[HSE06] BaMgS2 (Pmmn): theoretical minimum direct band gap = 3.23 eV, bandgap calculated with spin–orbit coupling (SOC) = 3.23 eV
[r²SCAN] Sc4Pt3Ag (R-3m): Fermi-level density of states = 0.60 per eV per atom
[r²SCAN] Hf₂Rh₃Pd₃ (Pmmm): net magnetization = 0.1 Bohr magnetons per atom
[r²SCAN] Mg₄Pd₃In₈ (P-4m2): Pd 4d electron count per atom (filled states) = 9.5, mean energy of the filled palladium 4d states measured from the Fermi level = -3.44 eV, In 5s electron count per atom (filled states) = 1.3, mean energy of the filled indium 5s states measured from the Fermi level = -5.30 eV, In 5p electron count per atom (filled states) = 2.2, mean energy of the filled indium 5p states measured from the Fermi level = -3.33 eV
[r²SCAN] Sr₄YIn₅ (P4/mmm): ε″ (interband, 3 eV) = 6.3, ε″ (interband, 5 eV) = 4.9
[r2SCAN+U shifted to the HSE06 gap] CsCrUO₆ (P2₁/c): refractive index n (λ → ∞) = 1.93, ε_∞ = 3.73, refractive index at a wavelength of 589 nm = 1.99, long-wavelength refractive-index anisotropy = 0.102, optical birefringence at 589 nm = 0.089, constringence = 21
[r²SCAN] potassium calcium fluorocarbonate (KCa(CO₃)F) (P-6m2): magnitude of C_Q(O) = 6.69 MHz, position of the highest-frequency peak in the oxygen NQR spectrum = 1.80 MHz, F-site V_zz = 0.79 ×10²¹ V/m², fluorine electric field gradient (EFG) asymmetry parameter = 0.00
[r²SCAN] Mg₄Zn₃ (P6/mmm): orbital-resolved DOS at E_F for Zn 3d (eV⁻¹ per Zn atom) = 0.007
[r²SCAN] La₇Ni₃ (P6₃mc): La 5d electron count per atom (filled states) = 2.3, mean energy of the filled lanthanum 5d states measured from the Fermi level = -1.39 eV, La 4f electron count per atom (filled states) = 0.2, mean energy of the filled lanthanum 4f states measured from the Fermi level = -1.26 eV, Ni 3d electron count per atom (filled states) = 8.8, mean energy of the filled nickel 3d states measured from the Fermi level = -2.06 eV
[r²SCAN] CuSeS (P2₁3): Cu 3d electron count per atom (filled states) = 9.6, mean energy of the filled copper 3d states measured from the Fermi level = -2.70 eV, Se 4p electron count per atom (filled states) = 4.3, mean energy of the filled selenium 4p states measured from the Fermi level = -3.92 eV, S 3p electron count per atom (filled states) = 4.5, mean energy of the filled sulfur 3p states measured from the Fermi level = -4.28 eV
[r²SCAN] LuMgAu2 (Fm-3m): E_form = -0.8 eV/atom
[r²SCAN] Sr2PdAu (P21/m): E_form = -0.7 eV/atom